Simulation summary

Formula & Symmetry & System & Functional & Remark & Result \\
\hline
elementary step SiH₂Cl₂* → SiH₂Cl* + Cl* on the F-precovered (10.1 per nm²) Si-terminated RhSi(011) surface of MnP type, axes b < a < c & - & surface cell area 1.58 nm² & harmonic transition-state theory on optB88-vdW//rev-vdW-DF2 & the same calculation in rev-vdW-DF2 missed its lab check on clean surfaces' barriers; the surface itself rearranges; the layer rearranges into a lower form than its reference; the layer has a lower arrangement that the search missed; counts from the reactant's rearranged layer; the top may be too high, as its layer is in a higher form than the reactant's; may include a further rebuilding of the surface; only an estimate, as no saddle converged & 200 °C forward rate constant, log10(k/s⁻¹) 5.9; 300 °C forward rate constant, log10(k/s⁻¹) 7.0; 400 °C forward rate constant, log10(k/s⁻¹) 7.8 \\
bare rutile GeO₂(110) & - & ordered monolayer of the phosphonic acid C4H11O3P (R-PO(OH)2 → RPO3H* + H*, R = butyl, H* on a surface anion), coverage 2.8 molecules nm⁻², 1 per surface cell & rev-vdW-DF2 & this kind of calculation missed its lab check; sensitive to the slab's thickness; such tilts were far too large & chain tilt angle from the surface normal 69 degrees \\
amorphous In-Ga-Zn oxide (In:Ga:Zn = 1:1:2) & - & Zn atom (neighbours O at 1.99, 2.00 and 2.01 Å; H at 1.60 Å; nearest metal Zn at 2.66 Å; 1.6 Å from the defect) at interstitial H (charge -1; as H on metal; nearest metals Zn at 1.6 Å, Zn at 1.9 Å, Ga at 2.5 Å, Zn at 2.6 Å and Ga at 3.0 Å) & LAK on r2SCAN geometries & such values missed their lab check; a learned potential made the glass; usually not the lowest form at this charge & C_Q(⁶⁷Zn) -16.5 MHz; quadrupole asymmetry parameter η 0.70 \\
amorphous Ga-Zn oxide (Ga:Zn = 5:1) & - & Zn atom (with a share of the trapped electrons; neighbours O at 1.94, 2.05 and 2.31 Å; nearest metal Ga at 2.49 Å; 3.03 Å from the defect) at interstitial H (charge -1; as a hydroxyl; nearest metals Ga at 2.4 Å, Ga at 2.5 Å, Ga at 2.5 Å, Ga at 2.6 Å and Zn at 2.6 Å) & LAK ΔSCF on r2SCAN geometries & not checked against measurements; a learned potential made the glass; metals trap two of the electrons; includes a lasting rearrangement of the glass; without the cell's charged background, about 0.2 eV higher per unit of positive charge & E_B(Zn 2p) − ⟨E_B(Zn 2p, defect-free film)⟩ -0.09 eV \\
an O vacancy near the interface of Al2O3 on Si(001) & - & 2.3 Å into the amorphous Al2O3 from interface 2, the lower (001) face of Si against Al2O3, at a site bonded to 3 Al, Fermi level at the VBM of Si, against O2 molecules & HISS & one site in one model; not converged with the cell's size; a lower structure may be missing; not checked against measurements & formation energy for a defect charge of +2 4.04 eV \\
hexacoordinate site on the (011̄2) face of GaF₃ & - & reaction Ga(NMe2)2* + F* + Ga(NMe2)3(g) → Ga(NMe2)3* + GaF(NMe2)2(g) at a top Ga atom (originally bonded to 6 F), 2.01 nm² surface cell & ωB97M-V//r2SCAN+rVV10 & not checked against measurements; a state may be metastable & ligand-uptake reaction energy -0.62 eV \\
amorphous In-Zn oxide (In:Zn = 1:2) & - & O atom (bonded to 1 In and 3 Zn; 3.22 Å from the defect) at an O vacancy (charge +2; the missing O was bonded to 2 In and 2 Zn; nearest metals Zn at 1.7 Å, In at 2.2 Å, In at 2.3 Å, Zn at 2.9 Å and Zn at 3.2 Å) & LAK on r2SCAN geometries & such values missed their lab check; a learned potential made the glass & electric quadrupole coupling constant C_Q of the O-17 nucleus -2.16 MHz \\
wurtzite BeO & P63mc & Pt migration by the interstitial mechanism, path: the lowest for long-range travel within one plane, charge 0 & HSE06 & not checked against measurements & migration energy 1.13 eV \\
Y-O bond scission in Y(OH)₂(H₂O)-OSi(OH)₃ (Y silicate cluster model) by H₂O₂ in water without O-O bond cleavage & - & 3 extra explicit H2O, [etchant] = 1 M, incoming ligand coordinates to the metal first & ωB97M-V/SMD//B3LYP-D4 & this method missed its lab check; includes the metal's uptake of water; the metal may hold too few waters; forms with a further bridge, which can be much lower, were left out & ΔE_elec of TS1 (Y–O formation, H transfer) vs. separated reactants -96.9 kJ/mol; INT electronic energy vs. separated reactants (non-water ligand added to metal, target bond unbroken) -136.5 kJ/mol; electronic energy ΔE of the second TS (rupture of the Y–O bond) measured from the separated reactants -100.9 kJ/mol \\
a-TiO₂ & - & one N2 molecule, at one cell's bottleneck, in a ring of 5 Ti and 5 O atoms, centred 1.59 Å from the nearest atom of the undisturbed glass, closest contact N to O 2.25 Å & rev-vdW-DF2 on r2SCAN+rVV10 geometries & not checked against measurements; a learned potential made the glass; bonds of the glass change & energy barrier for permeation from the gas phase to the highest saddle point on the most favourable path through the glass 3.26 eV; activation energy for diffusion, from the most stable site to the top of the easiest path through the glass 2.79 eV \\
TiB₂ & P6/mmm, #191 & vacancy-assisted Nb migration, replacing titanium, with a titanium-site vacancy as its partner & r2SCAN & - & net Bader charge of the Nb atom in the transition state 1.32 e; m_Nb at the TS 0 μB; relaxation volume at the saddle point 6.2 Å³; nearest niobium-boron distance at the transition state 2.14 Å; nearest niobium-titanium distance at the transition state 2.68 Å \\
the reaction Ir(MeCp)(chd)* + H* → Ir(chd)* + MeCpH* on Ir(211) precovered with 5.5 H per nm² & - & 1.82 nm² cell, MeCpH: 1-methylcyclopentadiene, chd: 1,3-cyclohexadiene & harmonic transition-state theory on optB88-vdW//rev-vdW-DF2 & the same calculation in rev-vdW-DF2 missed its lab check on clean surfaces' barriers; an adsorbate's ring lies on the surface, and has nearly left its metal; the barrier may be too low, as DFT didn't follow the whole path; a lower path may have been missed; may be too fast, as any rise to the separated fragments isn't counted & base-10 logarithm of the per-site forward rate constant in s⁻¹ at 200 °C and unit coverages 6.5; base-10 logarithm of the per-site forward rate constant in s⁻¹ at 300 °C and unit coverages 7.7; base-10 logarithm of the per-site forward rate constant in s⁻¹ at 400 °C and unit coverages 8.6 \\
4H-SiC & P6₃mc, #186 & Ti-F pair (Ti_Si–F_C), 4H polytype, charge +3, on the C site with 4 Si at 1.88 to 1.90 Å and the Si site with 4 C at 1.88 to 1.89 Å, atom: Ti with 3 C at 1.96 to 2.00 Å and 1 F at 2.02 Å, part of the defect & r2SCAN & - & QTAIM atomic charge of Ti in the ground state 1.79 e \\
amorphous InGaZnO₄ quenched at 3 K/ps & - & O atom (bonded to 3 In and 1 Ga; 2.77 Å from the defect) at an O vacancy holding one H (charge +1; as H on metal; the missing O was bonded to 1 In, 1 Ga and 1 Zn; nearest metals Zn at 1.8 Å, In at 2.0 Å, Ga at 2.5 Å, Ga at 3.3 Å and In at 3.7 Å) & HSE06 on r2SCAN geometries & such values missed their lab check; a learned potential made the glass & electric quadrupole coupling constant C_Q of the O-17 nucleus -1.72 MHz \\
Al₃Ru₂ & I4/mmm, #139 & Ru-site Cu & r2SCAN & not checked against measurements & heat of solution of copper (references: bulk Cu and bulk Ru) 1.21 eV \\
w-AlN & - & Al-site Pt, charge -2, spin 1/2, about C1 symmetry, nucleus: N with 3 Al at 1.81 to 1.85 Å and 1 Pt at 2.17 Å, 2.17 Å from the atom with the most spin & r2SCAN on HSE06 geometries & - & e²Qq/h (¹⁴N) 2.10 MHz; Voronoi atomic spin population ρ 0.110 electrons \\
amorphous In-Zn-O with In:Zn = 1:1 & - & O atom (bonded to 4 In; 3.13 Å from the defect) at an O vacancy holding two H (charge +2; as one H on metal and a hydroxyl; the missing O was bonded to 3 In and 1 Zn; nearest metals Zn at 1.8 Å, In at 2.2 Å, In at 2.3 Å, In at 2.8 Å and In at 3.0 Å) & LAK on r2SCAN geometries & such values missed their lab check; a learned potential made the glass & electric quadrupole coupling constant C_Q of the O-17 nucleus -3.20 MHz \\
cristobalite-like GeSe2 & I-42d & Mn on Ge's site, in the growth that favours it most, with chemical potentials relative to the elements of -1.79 eV for Mn and -0.51 eV for Ge & r2SCAN+rVV10 with HSE06 band edges & the defect may not keep this charge in a larger cell; not checked against measurements & E_f(q = +2, E_F = E_VBM) 1.64 eV \\
amorphous Ga-Zn-O with Ga:Zn = 2:1 & - & Ga atom (neighbours O at 1.85, 1.92, 1.93, 1.93 and 2.07 Å; nearest metal Ga at 2.88 Å; 2.37 Å from the defect) at interstitial H (charge +1; as a hydroxyl; nearest metals Zn at 2.4 Å, Ga at 2.4 Å, Ga at 2.5 Å, Zn at 2.6 Å and Ga at 2.7 Å) & LAK ΔSCF on r2SCAN geometries & not checked against measurements; a learned potential made the glass; without the cell's charged background, about 0.2 eV higher per unit of positive charge & E_B(Ga 2p) − ⟨E_B(Ga 2p, defect-free film)⟩ 0.00 eV \\
EtOH adsorbed on β-Si3N4(0001) with 6.0 Cl and 6.0 NH per nm² & - & associative (non-dissociative) adsorption at 0.67 nm⁻² & r2SCAN+rVV10 & not checked against measurements; at best metastable, as a reacted form is lower in r2SCAN+rVV10 & adsorption energy, defined as E(adsorbate/surface) − E(surface) − E(free adsorbate) -0.28 eV \\
ferroelectric orthorhombic HfO₂ & - & Hf-site Ta, charge -2, spin 1/2, about C1 symmetry, nucleus: Hf with 7 O at 2.04 to 2.24 Å, 3.38 Å from the atom with the most spin & DD-PBE0 on HSE06 geometries & this charge is never the stable one; the electron may be partly the host's own & Voronoi atomic spin population ρ 0.009 electrons \\
α-cristobalite SiO2(101) with 4.9 single silanols per nm² & - & O atom (in C4H12NO3Si; bonded to O and Si; accepting an H bond from O) of the adsorbed product of the step O-SiH2(NEt2)* + O3 → O-SiH(NEt2)(OOOH)* (earlier: SiH2(NEt2)2 binds at O-H and loses NEt2 as HNEt2), coverage 0.61 per nm² & HSE06 ΔSCF on r2SCAN+rVV10 geometries & its lab check passed, but had no case like this; the product may have lower forms; less sure, as electrons probably drifted into a level that the hole pulls down & O 1s BE (vs. E_vac of the adsorbate-free surface, one-point calibration to experiment) 538.96 eV; binding energy offset of the oxygen 1s photoemission peak from the substrate's own peak 1.01 eV \\
Si–O bond-breaking reaction between the F⁻ ion and Si(OH)F₂-OH under aqueous conditions & - & 3 additional explicit H₂O, etchant at 1 mol L⁻¹, associative reaction path & DLPNO-CCSD(T)/CBS//B3LYP-D4 plus ωB97M-V/SMD solvation & this method missed its lab check & ΔG of the second intermediate vs. separated reactants (adduct, 25 °C) 72.6 kJ/mol; free energy of the product complex with respect to the isolated reactants at 25 °C 12.3 kJ/mol \\
F-passivated 2×1 Si(100) surface with each dimer atom capped by a single F & - & one impact of a neutral 5 eV F atom, vertical incidence, aimed 0.1 Å from the highest Si, line passing 0.59 Å from an F at z = +1.5 Å and 0.10 Å from an Si at z = 0 (z up from the top), slab 0 K, depth below the host's top atom, negative above & r2SCAN molecular dynamics & the total energy wasn't well conserved; one trajectory, not a mean & kinetic energy of the substrate at t = 1.2 fs 0.00 eV; kinetic energy of the substrate at t = 9.9 fs 0.00 eV; kinetic energy of the substrate at t = 18.8 fs 0.07 eV; kinetic energy of the substrate at t = 32.9 fs 3.25 eV; kinetic energy of the substrate at t = 48.7 fs 3.17 eV; kinetic energy of the substrate at t = 66.1 fs 3.65 eV \\
monoclinic ZrO₂ & - & Zr-site In, charge +1, spin 1, about C1 symmetry, nucleus: In with 6 O at 2.08 to 2.34 Å, part of the defect, 2.21 Å from the atom with the most spin & r2SCAN on HSE06 geometries & a lower, rearranged state exists & C_Q(¹¹⁵In) 126 MHz; Voronoi atomic spin population ρ -0.004 electrons \\
2H-MoS₂ & - & Cl-C pair (Cl_S–C_S), 2H phase, experimental lattice constants, charge state +1, C_3v symmetry & RPBE & - & mean C–Mo distance (defect C to 3 Mo neighbours) 2.018 Å \\
reaction 3 MoO2Br2(g) + 4 N2H4(g) → Mo(s) + 2 MoOBr3(g) + 4 H2(g) + 4 N2(g) + 4 H2O(g) & - & - & CCSD(T) with measured sublimation enthalpies & - & heat of reaction at 298 K (ΔH) -4.76 eV \\
alpha-GaN & - & Mg-Be pair (Mg_Ga–Be_Ga), charge -1, spin 1/2, about C1 symmetry, nucleus: Mg with 4 N at 2.01 to 2.21 Å, part of the defect, 2.21 Å from the atom with the most spin & HSE06 & the isotropic part lacks core polarization & ²⁵Mg isotropic hyperfine coupling constant 3.46 MHz; anisotropic ²⁵Mg hyperfine coupling constant b (A∥ = a + 2b) -2.15 MHz \\
CH₃CHI adsorbed on the Ru(0001) surface with 1.9 preadsorbed EtCp ligands per nm² & - & surface cell area 1.59 nm² & RPBE//rev-vdW-DF2 & the same calculation in rev-vdW-DF2 missed its lab check on clean surfaces & E_f [CH₄(g)/HI(g)/H₂(g) reference] 3.64 eV \\
O-atom transfer PtCl₂(CO)₂(g) + N₂O(g) → PtOCl₂(CO)₂(g) + N₂(g) & - & - & transition-state theory with Eckart tunneling on ωB97M-V//ωB97X-D3(BJ) & this method missed its lab check on rates; a lower saddle may exist; needs a change of spin, so may be far slower; a path in another spin may be far faster; strong spin-orbit coupling is left out; a far lower saddle may exist & log10 of the high-pressure rate constant k_∞ (cm³ molecule⁻¹ s⁻¹) on the triplet potential energy surface at T = 100 °C -56.5; log10 of the high-pressure rate constant k_∞ (cm³ molecule⁻¹ s⁻¹) on the triplet potential energy surface at T = 200 °C -47.2; log10 of the high-pressure rate constant k_∞ (cm³ molecule⁻¹ s⁻¹) on the triplet potential energy surface at T = 300 °C -41.1; log10 of the high-pressure rate constant k_∞ (cm³ molecule⁻¹ s⁻¹) on the triplet potential energy surface at T = 400 °C -36.8 \\
gaseous SnCl4(OH2) & - & name: aquatetrachlorotin & binary-encounter-Bethe (BEB) theory on G0W0 levels//ωB97X-D3(BJ) & not checked against measurements & rate coefficient for ionization by electron impact (Maxwell–Boltzmann distribution, k_BT_e = 2 eV) 3.1e-16 m³/s; rate coefficient for ionization by electron impact (Maxwell–Boltzmann distribution, k_BT_e = 3 eV) 3.2e-15 m³/s; rate coefficient for ionization by electron impact (Maxwell–Boltzmann distribution, k_BT_e = 5 eV) 2.4e-14 m³/s; rate coefficient for ionization by electron impact (Maxwell–Boltzmann distribution, k_BT_e = 10 eV) 1.3e-13 m³/s \\
monolayer of ZrOF₂ isostructural with NbOI₂ & - & high-symmetry nonpolar form, relaxed lattice & PBEsol & not checked against measurements; it has no polar well & ΔE relative to the polar phase 0.0 meV per 8-atom cell \\